Computed values

crystal & symmetry & case & theory & K0 [GPa] & experiment \\
\hline
alpha-Sn & Fd-3m & - & LDA & 45 & bulk modulus = 42.5 GPa (semiconducting form) \\
ZrSSe & P3m1 & in the SnSSe lattice & MACE-MPA-0+D3(BJ) (machine-learned potential) & 29 & - \\
In2AlSb3 & I-4m2 & - & r²SCAN & 49 & - \\
c-BP & - & - & PBE & 161 & bulk modulus = 173 GPa \\
Cd2HgS2Te & P3m1 & - & PBEsol & 53 & - \\
HgSrN & P42/mmc & - & PBEsol & 63 & - \\
ScYGa2N4 & Pm & - & PET-OMat-S (machine-learned potential) & 134 & - \\
LiBi & P4/mmm & - & PW91 & 35 & - \\
YGa3Al4N8 & Pm & - & PET-MAD-S 1.6 (machine-learned potential) & 182 & - \\
face-centered cubic Pt & - & - & r²SCAN & 274 & bulk modulus = 278 GPa (compressibility) \\
Ge3SSeTe & P3m1 & - & PBEsol & 48 & - \\
Pb4MgSe3Te2 & R3m & - & GFN1-xTB (tight binding) & 72 & - \\
CuGeSeTe & P4/mmm & - & PET-OMat-S (machine-learned potential) & 65 & - \\
B2 MgAg & Pm-3m & - & PET-MAD-S 1.6 (machine-learned potential) & 65 & bulk modulus = 67.6 GPa (beta', single crystal, 150 K, from single-crystal elastic constants) \\
Mn6RuPtN2 & P4/mmm & - & MACE-MPA-0 (machine-learned potential) & 146 & - \\
FeB-type ZrSi & - & - & LDA & 159 & - \\
PbSi5N8 & R-3m & in the GeSi5N8 lattice & GFN1-xTB (tight binding) & 274 & - \\
antifluorite Rb2Te & - & - & PBE & 11 & - \\
Pb2SnSe2Te & Immm & - & MACE-MPA-0 (machine-learned potential) & 41 & - \\
Ba2RuSnO6 & Fm-3m & - & MACE-MPA-0 (machine-learned potential) & 129 & - \\
trigonal Se & P3121 & - & r²SCAN & 15 & bulk modulus = 9.1 GPa (hexagonal, 298 K) \\
LuGa3 & Pm-3m & - & rev-vdW-DF2 & 69 & - \\
InC & Fm-3m & - & LDA & 153 & - \\
WNbC2 & P4/mmm & on the lattice of TaNbC2 & PBEsol & 304 & - \\